Computed values

formula & symmetry & system & theory & remark & result \\
\hline
EuPd$_{2}$Ge$_{2}$ & P4/nmm & biaxially strained by -1.5% in the (110) plane & GGA-PBE & doubtful & density of states within about 0.2 eV of the Fermi level 1.053 states/eV per atom; spin polarisation near the Fermi level 54.11 % \\
Zr$_{5}$Al$_{2}$C$_{3}$ & R$\bar{3}$m & using the Ti$_{5}$Al$_{2}$C$_{3}$ cell parameters & GGA-PBE & - & density of states within about 0.2 eV of the Fermi level 0.515 states/eV per atom \\
Li$_{2}$Ag$_{4}$ZnPb & R$\bar{3}$m & under biaxial strain of -3.6% in the (0001) plane, other dimensions fixed & GGA-PBE & - & density of states within about 0.2 eV of the Fermi level 0.272 states/eV per atom; energy relative to the unstrained cell 23.71 meV/atom; mean in-plane stress, positive in tension -6.371 GPa \\
B5N2As3 & Imm2 & on the lattice of B5N2P3 & DFT-LDA & - & density of states within about 0.2 eV of the Fermi level 0.019 states/eV per atom \\
beta-thorium diarsenide & - & - & r2SCAN+SOC & - & density of states within about 0.2 eV of the Fermi level 0.329 states/eV per atom \\
δ-WN & P-6m2 & +0.8% biaxial strain in the (0001) plane & revPBE & - & density of states within about 0.2 eV of the Fermi level 0.507 states/eV per atom; mean Fermi velocity 7.083 10⁵ m/s \\
NiAg$_{9}$ & P$\bar{6}$m2 & - & r²SCAN & - & density of states within about 0.2 eV of the Fermi level 0.397 states/eV per atom; spin polarisation near the Fermi level -25.50 %; largest spin moment on one atom 0.535 μB \\
Sc$_{2}$In & P6$_{3}$/mmc & under biaxial strain of +1% in the (11$\bar{2}$0) plane, other dimensions fixed & GGA-PBE & - & density of states within about 0.2 eV of the Fermi level 1.369 states/eV per atom; energy relative to the unstrained cell 2.343 meV/atom; mean in-plane stress, positive in tension 1.438 GPa \\